4H-SiC (space group P6₃mc) with 1.56% of the C atoms replaced by N (7.6×10²⁰ cm⁻³), neutral impurity under periodic boundary conditions, cubic-like (k) site surrounded by 4 Si, site-symmetry group 3m, cell held at the undoped r2SCAN lattice, without spin-orbit coupling / HSE06 on r2SCAN geometries (remark: not checked against measurements; another form is close in energy, and other methods may prefer it) / Fermi level relative to the conduction band minimum of the undoped host at the same electron concentration with a jellium background 0.291 eV
In2O3 (Ia-3) with F on 4.17% of the O sites (1.9×10²¹ cm⁻³), periodic array of neutral dopants, at the undoped r2SCAN lattice, no spin-orbit coupling / r2SCAN (remark: not checked against measurements) / Fermi level relative to the conduction band minimum of the undoped host at the same electron concentration with a jellium background 1.702 eV
heavily tellurium-doped InAs (F-43m, 1.1×10²¹ dopant atoms/cm³ on 6.25% of the arsenic sites), periodic doping, neutral charge state, lattice vectors held at pristine r2SCAN+rVV10 values, SOC off / LAK on r2SCAN geometries (remark: not checked against measurements; the sampled k-points may miss some valleys) / Fermi level relative to the conduction band minimum of the undoped host at the same electron concentration with a jellium background 1.318 eV
R3m InGaZnO₄ with 11.1% of the In atoms replaced by Sn (1.4×10²¹ cm⁻³), non-SOC calculation, crystal with distinct Ga and Zn layers, ordered array of charge-neutral dopants, undoped lattice constants from r2SCAN / HSE06 on r2SCAN geometries (remark: not checked against measurements) / Fermi level relative to the conduction band minimum of the undoped host at the same electron concentration with a jellium background 1.374 eV
cubic In₂O₃ (Ia-3) doped with 1.9×10²¹ cm⁻³ Ge (6.25% of the In sites), charge-neutral periodic doping, site bonded to 6 oxygen atoms, cell fixed to the undoped r2SCAN lattice, dopant site symmetry -3, no spin-orbit interaction / HSE06 on r2SCAN geometries (remark: not checked against measurements; another form is close in energy, and other methods may prefer it) / Fermi level relative to the conduction band minimum of the undoped host at the same electron concentration with a jellium background 1.774 eV
R3m InGaZnO₄ with 11.1% of the Ga atoms replaced by Ta (1.4×10²¹ cm⁻³), non-SOC calculation, crystal with distinct Ga and Zn layers, ordered array of charge-neutral dopants, undoped lattice constants from r2SCAN / TASK on r2SCAN geometries (remark: not checked against measurements) / Fermi level relative to the conduction band minimum of the undoped host at the same electron concentration with a jellium background 1.814 eV
SiGe (F-43m) at a substitutional P doping level of 8.7×10²⁰ cm⁻³ (Ge-site dopant fraction x = 3.7%), ordered alloy phase, periodic dopants in the neutral charge state, undoped r2SCAN lattice vectors, spin-orbit effects omitted / LAK on r2SCAN geometries (remark: not checked against measurements) / rigid-band Fermi level above the CBM of the pristine host at the same electron density 0.252 eV / electronic density of states at E_F from the undoped band structure, rigidly filled with the same number of conduction electrons 5.5e+21 per eV per cm³
β-Ga₂O₃ (C2/m) with 4.17% Ce occupancy of the Ga sublattice (N_Ce = 1.6×10²¹ cm⁻³), periodically repeated neutral dopants, site with 6 O neighbors and point symmetry m, r2SCAN lattice constants of the pristine host, no SOC / TASK on r2SCAN geometries (remark: not checked against measurements; dopant states pin the Fermi level, so the carrier count is an estimate) / rigid-band Fermi level above the CBM of the pristine host at the same electron density 0.337 eV / electronic density of states at E_F from the undoped band structure, rigidly filled with the same number of conduction electrons 7.6e+20 per eV per cm³
Si3Ge (P-4m2) with Bi on 2.08% of the Ge sites (2.5×10²⁰ cm⁻³), ordered alloy, periodic array of neutral dopants, at the undoped r2SCAN lattice, no spin-orbit coupling / TASK on r2SCAN geometries (remark: not checked against measurements) / rigid-band Fermi level above the CBM of the pristine host at the same electron density 0.297 eV / electronic density of states at E_F from the undoped band structure, rigidly filled with the same number of conduction electrons 2.2e+21 per eV per cm³
4H-SiC (P63mc) with As on 1.56% of the C sites (7.6×10²⁰ cm⁻³), periodic array of neutral dopants, site beside 4 Si (hexagonal), at the undoped r2SCAN lattice, site symmetry 3m, no spin-orbit coupling / r2SCAN (remark: not checked against measurements; another form is close in energy, and other methods may prefer it; the Fermi level is uncertain) / E_F − E_CBM 0.302 eV
heavily bismuth-doped SiGe (F-43m, 1.5×10²¹ dopant atoms/cm³ on 6.25% of the silicon sites), ordered alloy phase, periodic dopants in the neutral charge state, undoped r2SCAN lattice vectors, spin-orbit effects omitted / TASK on r2SCAN geometries (remark: not checked against measurements) / rigid-band Fermi level above the CBM of the pristine host at the same electron density 0.369 eV / electronic density of states at E_F from the undoped band structure, rigidly filled with the same number of conduction electrons 6.4e+21 per eV per cm³
β-Ga₂O₃:Sn (C2/m, [Sn] = 6.3×10²⁰ cm⁻³, on 1.67% of Ga sites), periodically repeated neutral dopants, site with 6 O neighbors and point symmetry m, r2SCAN lattice constants of the pristine host, no SOC / r2SCAN (remark: not checked against measurements) / Fermi level relative to the conduction band minimum of the undoped host at the same electron concentration with a jellium background 0.840 eV
β-Ga2O3 (C2/m) with Hf on 8.33% of the Ga sites (3.2×10²¹ cm⁻³), periodic array of neutral dopants, site beside 6 O, at the undoped r2SCAN lattice, no spin-orbit coupling / TASK on r2SCAN geometries (remark: not checked against measurements) / E_F − E_CBM 1.696 eV
InGaZnO4 (R3m) with Zr on 6.25% of the In sites (7.7×10²⁰ cm⁻³), crystal with Ga and Zn in separate layers, periodic array of neutral dopants, at the undoped r2SCAN lattice, no spin-orbit coupling / TASK on r2SCAN geometries (remark: not checked against measurements) / E_F − E_CBM 0.903 eV
Bi-doped 3C-SiC (F-43m) with 3.7% of the Si sites substituted (1.8×10²¹ cm⁻³), periodically doped with neutral impurities, r2SCAN cell parameters from before doping, excluding SOC / HSE06 on r2SCAN geometries (remark: not checked against measurements) / E_F − E_CBM 0.728 eV
4H-SiC (P63mc) with P on 2.78% of the Si sites (1.3×10²¹ cm⁻³), periodic array of neutral dopants, site beside 4 C (quasi-cubic), at the undoped r2SCAN lattice, site symmetry 3m, no spin-orbit coupling / HSE06 on r2SCAN geometries (remark: not checked against measurements; another form is close in energy, and other methods may prefer it) / rigid-band Fermi level above the CBM of the pristine host at the same electron density 0.377 eV / electronic density of states at E_F from the undoped band structure, rigidly filled with the same number of conduction electrons 7.6e+21 per eV per cm³
β-Ga₂O₃ (C2/m) with 8.33% Ce occupancy of the Ga sublattice (N_Ce = 3.2×10²¹ cm⁻³), dopants: neutral and periodic, site neighbors: 6 O, lattice: undoped r2SCAN, SOC: off / LAK on r2SCAN geometries (remark: not checked against measurements; dopant states pin the Fermi level, so the carrier count is an estimate) / rigid-band Fermi level above the CBM of the pristine host at the same electron density 0.482 eV / electronic density of states at E_F from the undoped band structure, rigidly filled with the same number of conduction electrons 8.8e+20 per eV per cm³
F-43m 3C-SiC with 0.926% Bi occupancy of the C site (4.5×10²⁰ cm⁻³), periodically doped with neutral impurities, r2SCAN cell parameters from before doping, excluding SOC / LAK on r2SCAN geometries (remark: not checked against measurements) / Fermi level relative to the conduction band minimum of the undoped host at the same electron concentration with a jellium background 0.296 eV
cubic In₂O₃ (Ia-3) doped with 1.9×10²¹ cm⁻³ Cl (4.17% of the O sites), periodically doped with neutral impurities, r2SCAN cell parameters from before doping, excluding SOC / HSE06 on r2SCAN geometries (remark: not checked against measurements) / rigid-band Fermi level above the CBM of the pristine host at the same electron density 1.708 eV / electronic density of states at E_F from the undoped band structure, rigidly filled with the same number of conduction electrons 2.3e+21 per eV per cm³
tantalum-doped SnO₂ (P42/mnm) with [Ta_Sn] = 5.7×10²⁰ cm⁻³ (2.08% of that sublattice), periodically doped with neutral impurities, r2SCAN cell parameters from before doping, excluding SOC / r2SCAN (remark: not checked against measurements) / rigid-band Fermi level above the CBM of the pristine host at the same electron density 0.899 eV / electronic density of states at E_F from the undoped band structure, rigidly filled with the same number of conduction electrons 1.2e+21 per eV per cm³
R3m InGaZnO₄ with 25% of the Zn atoms replaced by Hf (3.1×10²¹ cm⁻³), non-SOC calculation, crystal with distinct Ga and Zn layers, ordered array of charge-neutral dopants, undoped lattice constants from r2SCAN / TASK on r2SCAN geometries (remark: not checked against measurements) / Fermi level relative to the conduction band minimum of the undoped host at the same electron concentration with a jellium background 2.687 eV
P63mc ZnO containing 2.6×10²¹ cm⁻³ of Mo_Zn substitutional defects (6.25% of Zn sites), periodically doped with neutral impurities, r2SCAN cell parameters from before doping, excluding SOC / TASK on r2SCAN geometries (remark: not checked against measurements; the band is ill-defined, so it's taken as rigid; dopant states pin the Fermi level, so the carrier count is an estimate) / E_F − E_CBM 1.441 eV
Si3Ge (P-4m2) with Te on 6.25% of the Ge sites (7.5×10²⁰ cm⁻³), ordered alloy, periodic array of neutral dopants, at the undoped r2SCAN lattice, no spin-orbit coupling / LAK on r2SCAN geometries (remark: not checked against measurements; the sampled k-points may miss some valleys) / Fermi level relative to the conduction band minimum of the undoped host at the same electron concentration with a jellium background 0.492 eV
InAs (F-43m) with Ge on 3.12% of the In sites (5.6×10²⁰ cm⁻³), periodic array of neutral dopants, at the undoped r2SCAN+rVV10 lattice, no spin-orbit coupling / LAK on r2SCAN geometries (remark: not checked against measurements; the sampled k-points may miss some valleys) / Fermi level relative to the conduction band minimum of the undoped host at the same electron concentration with a jellium background 1.182 eV
Si₃Ge (space group P-4m2) with 12.5% of the Ge atoms replaced by As (1.5×10²¹ cm⁻³), ordered alloy phase, periodic dopants in the neutral charge state, undoped r2SCAN lattice vectors, spin-orbit effects omitted / r2SCAN (remark: not checked against measurements; the sampled k-points may miss some valleys) / Fermi level relative to the conduction band minimum of the undoped host at the same electron concentration with a jellium background 0.534 eV
ZnO (P63mc) with Lu on 6.25% of the Zn sites (2.6×10²¹ cm⁻³), periodic array of neutral dopants, at the undoped r2SCAN lattice, no spin-orbit coupling / HSE06 on r2SCAN geometries (remark: not checked against measurements) / rigid-band Fermi level above the CBM of the pristine host at the same electron density 1.760 eV / electronic density of states at E_F from the undoped band structure, rigidly filled with the same number of conduction electrons 3.1e+21 per eV per cm³
heavily selenium-doped GaAs (F-43m, 1.4×10²¹ dopant atoms/cm³ on 6.25% of the arsenic sites), periodically doped with neutral impurities, r2SCAN cell parameters from before doping, excluding SOC / r2SCAN (remark: not checked against measurements; the sampled k-points may miss some valleys) / Fermi level relative to the conduction band minimum of the undoped host at the same electron concentration with a jellium background 0.868 eV
InGaZnO4 (R3m) with Al on 4% of the Zn sites (4.9×10²⁰ cm⁻³), crystal with Ga and Zn in separate layers, periodic array of neutral dopants, at the undoped r2SCAN lattice, no spin-orbit coupling / r2SCAN (remark: not checked against measurements) / Fermi level relative to the conduction band minimum of the undoped host at the same electron concentration with a jellium background 0.789 eV
InGaZnO4 (R3m) with Lu on 25% of the Zn sites (3.1×10²¹ cm⁻³), crystal with Ga and Zn in separate layers, periodic array of neutral dopants, at the undoped r2SCAN lattice, no spin-orbit coupling / r2SCAN (remark: not checked against measurements) / E_F − E_CBM 1.948 eV
Te-doped 3C-SiC (F-43m) with 3.12% of the Si sites substituted (1.5×10²¹ cm⁻³), neutral dopants in a periodic supercell, lattice constants fixed at the undoped r2SCAN values, -43m site symmetry, without SOC / LAK on r2SCAN geometries (remark: not checked against measurements; another form is close in energy, and other methods may prefer it) / rigid-band Fermi level above the CBM of the pristine host at the same electron density 0.940 eV / electronic density of states at E_F from the undoped band structure, rigidly filled with the same number of conduction electrons 5.6e+21 per eV per cm³
3C-SiC (F-43m) with As on 3.12% of the C sites (1.5×10²¹ cm⁻³), periodic array of neutral dopants, at the undoped r2SCAN lattice, no spin-orbit coupling / TASK on r2SCAN geometries (remark: not checked against measurements) / Fermi level relative to the conduction band minimum of the undoped host at the same electron concentration with a jellium background 0.691 eV
SiGe (F-43m) with Sb on 6.25% of the Si sites (1.5×10²¹ cm⁻³), ordered alloy, periodic array of neutral dopants, at the undoped r2SCAN lattice, no spin-orbit coupling / TASK on r2SCAN geometries (remark: not checked against measurements; the sampled k-points may miss some valleys) / Fermi level relative to the conduction band minimum of the undoped host at the same electron concentration with a jellium background 0.376 eV